First-principles data

Formula & Symmetry & System & Functional & Result & measured \\
\hline
zinc blende MgTe & - & uniaxial [111] strain of -3% & r2SCAN meta-GGA & strong optical absorption onset E$_{onset}$ at 10 μm⁻¹ 4.080 eV; reflectivity R(λ = 589 nm) 17.50 %; real refractive index (589 nm) 2.438; k at 589 nm 0.000; real refractive index (193 nm) 2.225; k at 193 nm 2.135 & - \\
SrB2PtO6 & R-3 & - & GGA-PBEsol & strong optical absorption onset E$_{onset}$ at 10 μm⁻¹ 2.660 eV; reflectivity R(λ = 589 nm) 18.10 %; real refractive index (589 nm) 2.481; k at 589 nm 0.000; real refractive index (193 nm) 1.748 & - \\
SrCa$_{2}$TeN$_{4}$ & Pmn2$_{1}$ & - & mBJ & strong optical absorption onset E$_{onset}$ at 10 μm⁻¹ 4.513 eV; reflectivity R(λ = 589 nm) 12.13 %; real refractive index (589 nm) 2.069; k at 589 nm 0.000; real refractive index (193 nm) 2.548; k at 193 nm 1.324 & - \\
beta-GaSe & - & uniaxial [0001] strain of +1% & TASK & strong optical absorption onset E$_{onset}$ at 10 μm⁻¹ 3.882 eV; reflectivity R(λ = 589 nm) 19.60 %; real refractive index (589 nm) 2.589; k at 589 nm 0.000; real refractive index (193 nm) 1.832; k at 193 nm 1.853 & unstrained GaSe (phase not stated): refractive index 2.75 (single crystal, at 1547 nm) \\
LaAlTiO$_{5}$ & C2/c & lattice fixed to that of LaAlSiO$_{5}$ & GGA-PBEsol & strong optical absorption onset E$_{onset}$ at 10 μm⁻¹ 4.628 eV; reflectivity R(λ = 589 nm) 15.00 %; real refractive index (589 nm) 2.264; k at 589 nm 0.000; real refractive index (193 nm) 2.426; k at 193 nm 1.202 & - \\
CdI$_{3}$ & C2 & (100) in-plane biaxial strain of +1.6% & r²SCAN+rVV10 & strong optical absorption onset E$_{onset}$ at 10 μm⁻¹ 2.522 eV; reflectivity R(λ = 589 nm) 20.13 %; real refractive index (589 nm) 2.628; k at 589 nm 0.002; real refractive index (193 nm) 2.052; k at 193 nm 0.886 & - \\
Ag$_{2}$Bi$_{2}$ZrO$_{4}$Se$_{2}$ & I4/mmm & (001) in-plane biaxial strain of +1.5% & HSE06 hybrid DFT & strong optical absorption onset E$_{onset}$ at 10 μm⁻¹ 2.314 eV; reflectivity R(λ = 589 nm) 32.63 %; real refractive index (589 nm) 3.652; real refractive index (193 nm) 1.864; k at 193 nm 1.843 & - \\
Mg2ZnS2Se & I4mm & - & HSE06 hybrid DFT & strong optical absorption onset E$_{onset}$ at 10 μm⁻¹ 4.041 eV; reflectivity R(λ = 589 nm) 20.05 %; real refractive index (589 nm) 2.621; k at 589 nm 0.000; real refractive index (193 nm) 3.203; k at 193 nm 1.945 & - \\
SrGe$_{3}$Te$_{4}$ & Pm & - & r2SCAN meta-GGA & strong optical absorption onset E$_{onset}$ at 10 μm⁻¹ 1.156 eV; reflectivity R(λ = 589 nm) 46.45 %; real refractive index (589 nm) 4.083; k at 589 nm 2.159; real refractive index (193 nm) 1.134; k at 193 nm 1.945 & - \\
CaTiO3 & P4/mbm & - & HSE06 hybrid DFT & strong optical absorption onset E$_{onset}$ at 10 μm⁻¹ 4.192 eV; reflectivity R(λ = 589 nm) 14.31 %; real refractive index (589 nm) 2.217; k at 589 nm 0.000; real refractive index (193 nm) 2.217; k at 193 nm 1.608 & CaTiO3 (Pnma): refractive index 2.35 (average over directions) \\
InNbO$_{4}$ & P2/c & - & HSE06 hybrid DFT & strong optical absorption onset E$_{onset}$ at 10 μm⁻¹ 5.209 eV; reflectivity R(λ = 589 nm) 13.48 %; real refractive index (589 nm) 2.161; k at 589 nm 0.000; real refractive index (193 nm) 2.581; k at 193 nm 1.454 & - \\
BaCaAl4Se4Te4 & C222 & - & SCAN & strong optical absorption onset E$_{onset}$ at 10 μm⁻¹ 3.380 eV; reflectivity R(λ = 589 nm) 20.90 %; real refractive index (589 nm) 2.684; k at 589 nm 0.000; real refractive index (193 nm) 1.808; k at 193 nm 2.124 & - \\
4H-SnS$_{2}$ & - & uniaxial [11$\bar{2}$0] strain of -2% & DD-r²SCANH & strong optical absorption onset E$_{onset}$ at 10 μm⁻¹ 3.584 eV; reflectivity R(λ = 589 nm) 20.91 %; real refractive index (589 nm) 2.686; k at 589 nm 0.000; real refractive index (193 nm) 3.240; k at 193 nm 1.626 & unstrained SnS2 (P-3m1): refractive index 2.85 (at 589 nm, middle principal value) \\
BaPb$_{2}$Te$_{3}$ & P$\bar{3}$m1 & - & GW (G0W0@HSE06) & strong optical absorption onset E$_{onset}$ at 10 μm⁻¹ 2.497 eV; reflectivity R(λ = 589 nm) 37.18 %; real refractive index (589 nm) 4.124; k at 589 nm 0.036; real refractive index (193 nm) 0.835; k at 193 nm 1.351 & - \\
CsScSe$_{2}$ & Immm & P = 8 GPa & rMS-RPBEl & strong optical absorption onset E$_{onset}$ at 10 μm⁻¹ 2.494 eV; reflectivity R(λ = 589 nm) 23.12 %; real refractive index (589 nm) 2.846; k at 589 nm 0.129; real refractive index (193 nm) 1.706; k at 193 nm 1.081 & - \\
Ba2OTe & P4/nmm & -3% biaxial strain in the (001) plane & GGA-PBEsol & strong optical absorption onset E$_{onset}$ at 10 μm⁻¹ 2.770 eV; reflectivity R(λ = 589 nm) 22.20 %; real refractive index (589 nm) 2.764; k at 589 nm 0.205; real refractive index (193 nm) 1.913; k at 193 nm 1.884 & - \\
Cs$_{2}$LaYO$_{4}$ & P2/m & - & DFT-LDA & strong optical absorption onset E$_{onset}$ at 10 μm⁻¹ 4.479 eV; reflectivity R(λ = 589 nm) 13.73 %; real refractive index (589 nm) 2.178; k at 589 nm 0.000; real refractive index (193 nm) 2.334; k at 193 nm 0.922 & - \\
Sc$_{4}$In$_{3}$N$_{7}$ & I4/mmm & P = 12 GPa & r2SCAN meta-GGA & strong optical absorption onset E$_{onset}$ at 10 μm⁻¹ 3.117 eV; reflectivity R(λ = 589 nm) 26.66 %; real refractive index (589 nm) 3.115; real refractive index (193 nm) 2.341; k at 193 nm 1.685 & - \\
Pb$_{2}$SnTi$_{3}$O$_{9}$ & Cmmm & - & r2SCAN meta-GGA & strong optical absorption onset E$_{onset}$ at 10 μm⁻¹ 3.027 eV; reflectivity R(λ = 589 nm) 25.78 %; real refractive index (589 nm) 3.063; k at 589 nm 0.018; real refractive index (193 nm) 2.138; k at 193 nm 2.022 & - \\
CaZrPb$_{2}$O$_{6}$ & F$\bar{4}$3m & - & HSE06 hybrid DFT & strong optical absorption onset E$_{onset}$ at 10 μm⁻¹ 4.950 eV; reflectivity R(λ = 589 nm) 13.66 %; real refractive index (589 nm) 2.172; k at 589 nm 0.000; real refractive index (193 nm) 2.221; k at 193 nm 1.299 & - \\
MoO3-II & P21/m & -1.5% biaxial strain in the (001) plane & M06 & strong optical absorption onset E$_{onset}$ at 10 μm⁻¹ 5.041 eV; reflectivity R(λ = 589 nm) 15.57 %; real refractive index (589 nm) 2.304; k at 589 nm 0.000; real refractive index (193 nm) 3.095; k at 193 nm 1.334 & unstrained MoO3 (Pnma): refractive index 2.3 \\
LaTaN$_{2}$O & P3$_{2}$21 & - & mBJ & strong optical absorption onset E$_{onset}$ at 10 μm⁻¹ 2.684 eV; reflectivity R(λ = 589 nm) 26.50 %; real refractive index (589 nm) 3.121; k at 589 nm 0.004; real refractive index (193 nm) 2.294; k at 193 nm 1.393 & - \\
Ca$_{3}$Mg$_{2}$Li$_{2}$P$_{4}$ & P$\bar{3}$m1 & - & GW (G0W0@HSE06) & strong optical absorption onset E$_{onset}$ at 10 μm⁻¹ 3.600 eV; reflectivity R(λ = 589 nm) 21.39 %; real refractive index (589 nm) 2.721; k at 589 nm 0.000; real refractive index (193 nm) 2.366; k at 193 nm 1.991 & - \\
Pb$_{2}$ZnSn$_{3}$S$_{6}$ & C2/m & lattice fixed to that of Pb$_{2}$CdSn$_{3}$S$_{6}$ & GGA-PBEsol & strong optical absorption onset E$_{onset}$ at 10 μm⁻¹ 1.173 eV; reflectivity R(λ = 589 nm) 48.75 %; real refractive index (589 nm) 4.808; k at 589 nm 1.946; real refractive index (193 nm) 1.116; k at 193 nm 1.743 & - \\
wolframite InTaO$_{4}$ & P2/c & - & DD-RSH-CAM & strong optical absorption onset E$_{onset}$ at 10 μm⁻¹ 6.636 eV; reflectivity R(λ = 589 nm) 10.97 %; real refractive index (589 nm) 1.990; k at 589 nm 0.000; real refractive index (193 nm) 2.641; k at 193 nm 0.021 & - \\
InSnO$_{3}$ & P$\bar{3}$1m & (0001) in-plane biaxial strain of -1.6% & HSE06 hybrid DFT & strong optical absorption onset E$_{onset}$ at 10 μm⁻¹ 3.774 eV; reflectivity R(λ = 589 nm) 11.46 %; real refractive index (589 nm) 2.024; k at 589 nm 0.000; real refractive index (193 nm) 1.782; k at 193 nm 0.863 & - \\
tetragonal PbBi$_{2}$Ta$_{2}$O$_{9}$ & - & - & HSE06 hybrid DFT & strong optical absorption onset E$_{onset}$ at 10 μm⁻¹ 4.738 eV; reflectivity R(λ = 589 nm) 17.25 %; real refractive index (589 nm) 2.421; k at 589 nm 0.000; real refractive index (193 nm) 2.938; k at 193 nm 1.797 & - \\
Ag$_{2}$ReCl$_{6}$ & Fm$\bar{3}$m & - & WC & strong optical absorption onset E$_{onset}$ at 10 μm⁻¹ 2.106 eV; reflectivity R(λ = 589 nm) 26.20 %; real refractive index (589 nm) 3.017; k at 589 nm 0.465; real refractive index (193 nm) 1.899; k at 193 nm 0.996 & - \\
Ga$_{5}$H$_{9}$ & I4mm & P = 2 GPa & evGW0@r²SCAN & strong optical absorption onset E$_{onset}$ at 10 μm⁻¹ 4.561 eV; reflectivity R(λ = 589 nm) 13.78 %; real refractive index (589 nm) 2.181; k at 589 nm 0.000; real refractive index (193 nm) 2.547; k at 193 nm 1.821 & - \\
In$_{2}$GaAlN$_{4}$ & Amm2 & uniaxial ε_[100] = +1%, ε$_{⊥}$ = 0 & HSE06 hybrid DFT & strong optical absorption onset E$_{onset}$ at 10 μm⁻¹ 3.527 eV; reflectivity R(λ = 589 nm) 18.81 %; real refractive index (589 nm) 2.521; k at 589 nm 0.152; real refractive index (193 nm) 2.663; k at 193 nm 0.856 & - \\
Bi$_{2}$S$_{3}$ & P$\bar{4}$2$_{1}$c & - & sX-LDA & strong optical absorption onset E$_{onset}$ at 10 μm⁻¹ 2.189 eV; reflectivity R(λ = 589 nm) 37.50 %; real refractive index (589 nm) 4.140; k at 589 nm 0.276; real refractive index (193 nm) 1.069; k at 193 nm 1.894 & - \\
Fr$_{3}$KBrCl$_{3}$ & Amm2 & - & GGA-PBEsol & strong optical absorption onset E$_{onset}$ at 10 μm⁻¹ 5.207 eV; reflectivity R(λ = 589 nm) 7.334 %; real refractive index (589 nm) 1.743; k at 589 nm 0.000; real refractive index (193 nm) 2.097; k at 193 nm 0.462 & - \\